{"compound": "SF⁺ formation from gas-phase SF2 (e⁻ + SF2 → SF⁺ + F + 2e⁻)", "method": "ωB97M-V//ωB97X-D3(BJ)", "remark": "not checked against measurements", "thermochemical threshold at 0 K [eV]": 14.03}
{"compound": "gas-phase dissociative electron attachment e⁻ + InH2Me → InHMe⁻ + H", "method": "ωB97M-V//ωB97X-D3(BJ)", "remark": "not checked against measurements", "thermochemical threshold at 0 K [eV]": 1.80}
{"compound": "gas-phase dissociative electron attachment e⁻ + GeHMeCl2 → GeHMeCl + Cl⁻", "method": "PBE0-D3(BJ)//ωB97X-D3(BJ)", "remark": "not checked against measurements", "thermochemical threshold at 0 K [eV]": 0.62}
{"compound": "the gas-phase dissociative ionization e⁻ + PtBr4 → PtBr3 + Br⁺ + 2 e⁻", "method": "PBE0-D3(BJ)//ωB97X-D3(BJ)", "remark": "not checked against measurements; a ground state's spin is unsure", "thermochemical threshold at 0 K [eV]": 13.42}
{"compound": "gas-phase dissociative ionization e⁻ + SiMe3(nPr) → SiMe2(nPr) + CH3⁺ + 2 e⁻", "method": "ωB97M-V//ωB97X-D3(BJ)", "remark": "not checked against measurements", "thermochemical threshold at 0 K [eV]": 13.78}
{"compound": "the gas-phase dissociative electron attachment e⁻ + C2F4 → C2F3⁻ + F", "system": "parent molecule: tetrafluoroethylene", "method": "PBE0-D3(BJ)//ωB97X-D3(BJ)", "remark": "not checked against measurements", "thermochemical threshold at 0 K [eV]": 3.23}
{"compound": "gas-phase dissociative ionization e⁻ + V(OMe)3 → V(OMe)2⁺ + OCH3 + 2 e⁻", "method": "r2SCAN-D4//ωB97X-D3(BJ)", "remark": "not checked against measurements", "thermochemical threshold at 0 K [eV]": 10.58}
{"compound": "gas-phase DEA reaction CH3 + e⁻ → CH2⁻ + H", "method": "CCSD(T)//ωB97X-D3(BJ)", "remark": "not checked against measurements", "thermochemical threshold at 0 K [eV]": 4.07}
{"compound": "the gas-phase ion-pair formation e⁻ + Ir(EtCp)(CO) → Ir(CO)⁺ + EtCp⁻ + e⁻", "method": "B2GP-PLYP-D3(BJ)//ωB97X-D3(BJ)", "remark": "not checked against measurements; a ground state's spin is unsure", "thermochemical threshold at 0 K [eV]": 10.35}
{"compound": "the gas-phase dissociative ionization e⁻ + BF3(OH2) → BF3⁺ + H2O + 2 e⁻", "method": "CCSD(T)//ωB97X-D3(BJ)", "remark": "not checked against measurements", "thermochemical threshold at 0 K [eV]": 15.91}
{"compound": "IrClBr⁺ formation from gas-phase IrClBr2 (e⁻ + IrClBr2 → IrClBr⁺ + Br + 2e⁻)", "method": "CCSD(T)//ωB97X-D3(BJ)", "remark": "not checked against measurements; a ground state's spin is unsure", "thermochemical threshold at 0 K [eV]": 11.79}
{"compound": "gas-phase dissociative ionization e⁻ + Ta(NtBu)(NEt2) → Ta(NtBu)⁺ + NEt2 + 2 e⁻", "method": "r2SCAN-D4//ωB97X-D3(BJ)", "remark": "not checked against measurements; a ground state's spin is unsure", "thermochemical threshold at 0 K [eV]": 10.38}
{"compound": "gas-phase dissociative electron attachment e⁻ + SiF3(Me-amd) → SiF3⁻ + Me-amd", "system": "Me-amd: N,N'-dimethylacetamidinato", "method": "ωB97M-V//ωB97X-D3(BJ)", "remark": "not checked against measurements", "thermochemical threshold at 0 K [eV]": 2.25}
{"compound": "the gas-phase dissociative electron attachment e⁻ + ZrEtCl → ZrEt⁻ + Cl", "method": "ωB97M-V//ωB97X-D3(BJ)", "remark": "not checked against measurements; a ground state's spin is unsure", "thermochemical threshold at 0 K [eV]": 4.66}
{"compound": "gas-phase ion-pair formation e⁻ + SnMe3Br → SnMe3⁺ + Br⁻ + e⁻", "method": "r2SCAN-D4//ωB97X-D3(BJ)", "remark": "not checked against measurements", "thermochemical threshold at 0 K [eV]": 6.76}
{"compound": "gas-phase dissociative electron attachment e⁻ + Mo(O)Me → MoMe⁻ + O", "method": "r2SCAN-D4//ωB97X-D3(BJ)", "remark": "not checked against measurements", "thermochemical threshold at 0 K [eV]": 5.73}
{"compound": "gas-phase dissociative electron attachment e⁻ + Mg(OH)(OMe) → Mg(OH) + OCH3⁻", "method": "PBE0-D3(BJ)//ωB97X-D3(BJ)", "remark": "not checked against measurements", "thermochemical threshold at 0 K [eV]": 2.38}
{"compound": "gas-phase dissociative electron attachment e⁻ + tBuCl → CH3CClCH3⁻ + CH3", "system": "parent molecule: tert-butyl chloride", "method": "CCSD(T)//ωB97X-D3(BJ)", "remark": "not checked against measurements", "thermochemical threshold at 0 K [eV]": 3.14}
{"compound": "gas-phase dissociative electron attachment e⁻ + AlH2(NMe3) → AlH(NMe3) + H⁻", "method": "CCSD(T)//ωB97X-D3(BJ)", "remark": "not checked against measurements", "thermochemical threshold at 0 K [eV]": 1.80}
{"compound": "dissociative attachment process e + ZnFI → I⁻ + ZnF in the gas phase", "method": "B2GP-PLYP-D3(BJ)//ωB97X-D3(BJ)", "remark": "not checked against measurements", "thermochemical threshold at 0 K [eV]": 0.29}
{"compound": "gas-phase dissociative ionization e⁻ + Si(iBu)F3 → Si(iBu)F2 + F⁺ + 2 e⁻", "method": "ωB97M-V//ωB97X-D3(BJ)", "remark": "not checked against measurements", "thermochemical threshold at 0 K [eV]": 24.50}
{"compound": "gas-phase dissociative electron attachment e⁻ + GaH2(OiPr) → GaH(OiPr) + H⁻", "method": "r2SCAN-D4//ωB97X-D3(BJ)", "remark": "not checked against measurements", "thermochemical threshold at 0 K [eV]": 2.56}
{"compound": "gas-phase ion-pair formation e⁻ + n-C4H10 → nBu⁺ (rearranged) + H⁻ + e⁻", "system": "parent molecule: butane", "method": "CCSD(T)//ωB97X-D3(BJ)", "remark": "not checked against measurements", "thermochemical threshold at 0 K [eV]": 10.70}
{"compound": "gas-phase dissociative ionization e⁻ + Al(iBu) → Al + iBu⁺ (rearranged) + 2 e⁻", "method": "CCSD(T)//ωB97X-D3(BJ)", "remark": "not checked against measurements", "thermochemical threshold at 0 K [eV]": 9.40}